r²SCAN predicts that Al4CuNi3 [#123] has a wavelength (dip in reflectance) of 670 nm and a reflectance (dip in reflectance) of 36 %.